Simulation summary

Sc4NS3 (Cmmm) by DFT-PBEsol => density of states within about 0.2 eV of the Fermi energy 0.359 states/eV per atom, G_VRH 82.31 GPa, VRH Young's modulus 201.8 GPa, νH 0.226, polycrystalline P-wave velocity 7.762 km/s, vt (polycrystal) 4.618 km/s
Cs2TeCl4I2 (I4/mmm, #139), 4.5 GPa by DFT-r2SCAN => total (electronic + ionic) dielectric constant 8.0
calcium scandium selenide CaScSe2 (P4/mmm, #123) by DFT-PBEsol => bulk modulus K 69 GPa
hafnium tantalum oxide HfTa2O7 (Pa-3, #205) by r2SCAN+D3(BJ)-ATM => ε∞ (isotropic average) 3.083, static refractive index n(0) averaged over directions 1.756, refractive index difference ne − no 0.000
Au-Cu compound Au3Cu5 (Cmmm, #65), 12 GPa by r2SCAN+SOC => computed bandgap energy 0.00 eV
SnCdCuAgSeS3 (P1, #1), (010) biaxial strain, ε = +1.5% by DFT-PBEsol => V/N 23.2 Å^3/atom
AgKSbCl6 (C2, #5) by DFT (LDA) (remark: doubtful: it relaxed to a cell whose proportions differ from the given one's by over 8%) => computed bandgap energy 0.00 eV
PtCaSiN (P4/nmm, #129) by DFT-r2SCAN => V/N 15.9 Å^3/atom
Ti-Cu-Al compound Ti2CuAl3 (Cmmm, #65) by DFT-HSE06 => computed bandgap energy 0.00 eV
InB4N5 (I-4m2) by DFT-r2SCAN => ρ_calc 5.139 g/cc, average nearest-neighbor distance ⟨dNN⟩ 1.644 Å, a-axis length 2.690 Å, lattice parameter c 20.37 Å, average distance from the In site to its 4 nearest neighbors 2.095 Å
Mg-Ru-Ga compound MgRuGa (Pmmm, #47), (100) biaxial strain, ε = +0.8% by vdW-DF-C09 => V/N 18.3 Å^3/atom
Fe-Pb compound FePb (P6/mmm, #191) by DFT (LDA) => density of states within about 0.2 eV of the Fermi energy 1.032 states/eV per atom, spin polarisation near the Fermi level -21.39 %, maximum local spin moment 1.828 Bohr magnetons
Al3NP2 (P3m1, #156), 20 GPa by optB88-vdW => V/N 15.0 Å^3/atom
hafnium zirconium molybdenum nitride Hf2Zr3MoN6 (P-62m, #189) by SevenNet-l3i5 (machine-learned potential) => G_VRH 119.9 GPa, VRH Young's modulus 312.3 GPa, second-order elastic constant C11 415.3 GPa, second-order elastic constant C12 186.5 GPa, second-order elastic constant C13 173.9 GPa, second-order elastic constant C33 468.1 GPa
Sc4In3N7 (R-3m) by r2SCAN+rVV10 => computed lowest direct band-gap energy E_dir 1.336 eV
Hg2GeSiAs4 (I-42m) by PET-MAD-S 1.6 (machine-learned potential) => G_VRH 28.38 GPa, VRH Young's modulus 74.38 GPa, second-order elastic constant C11 87.48 GPa, second-order elastic constant C12 53.09 GPa, second-order elastic constant C13 52.38 GPa, second-order elastic constant C33 97.91 GPa
indium monotelluride (R3m, #160), (0001) in-plane biaxial strain of -4.5%, no out-of-plane cell relaxation by r2SCAN+D3(BJ) => softest optical mode frequency at q = 0 (negative if unstable) 34.88 cm-1
RbNaAuAs (Ama2) by r2SCAN+D4 => E_f -0.50 eV atom⁻¹
gallium scandium nitride Ga2Sc3N5 (R3m, #160) by optPBE-vdW => E_f -1.23 eV atom⁻¹
lead magnesium tin selenide Pb2MgSnSe4 (P2/m, #10) by DFT-PBEsol => E_f -0.66 eV atom⁻¹
Ga4InPAs4 (R3m, #160), (0001) biaxial strain, ε = +1.5% by DFT-HSE06 => computed bandgap energy 0.82 eV
Ge5Si (P3m1, #156), +1.6% axial strain in the [0001] direction by PET-OMat-S (machine-learned potential) => V/N 23.5 Å^3/atom
barium zirconium tin oxide Ba2ZrSnO6 (Fm-3m, #225), 1.5 GPa by PET-MAD-S 1.6 (machine-learned potential) => V/N 14.3 Å^3/atom
indium aluminum nitride In5AlN6 (P31m, #157) by DFT-r2SCAN (remark: doubtful: two programs disagree under PBEsol) => E_f -0.34 eV atom⁻¹
lead aluminum tantalum oxide Pb2AlTaO6 (Pmm2, #25) by TASK (remark: doubtful) => electron effective mass 0.47 m₀
Ga3Al5 (Cmmm) by DFT-r2SCAN => ρ_calc 4.357 g/cc
calcium zinc oxide CaZn4O5 (I4/mmm, #139) by DFT-HSE06 => ρ_calc 5.957 g/cc, average nearest-neighbor distance ⟨dNN⟩ 2.073 Å, a-axis length 3.156 Å, lattice parameter c 21.36 Å, average distance from the Ca site to its 6 nearest neighbors 2.255 Å
Nb-Os compound Nb2Os (P-3m1, #164) by DFT-PBEsol => bulk modulus K 258 GPa
MoW3Ir2Cu2 (C222) by DFT-r2SCAN => density of states within about 0.4 eV of the Fermi energy 0.885 states/eV per atom, frequency of the highest optical mode at Γ in the computed cell 228.4 cm-1, W2IrCu–Mo2IrCu mixing energy (I4/mmm endmembers as reference) -3.059 meV/atom
tin silicide Sn3Si5 (R3m, #160) by MGGAC => density of states within about 0.2 eV of the Fermi energy 0.131 states/eV per atom
scandium indium calcium selenide ScInCaSe3 (Cmcm, #63) by r2SCAN0 => computed bandgap energy 2.58 eV
Cr-Pt compound CrPt5 (P4/mmm, #123) by PBEsol+DMFT => maximum dynamically screened moment of a d shell in the paramagnetic state 2.892 Bohr magnetons, max. d-shell μ_inst 3.293 Bohr magnetons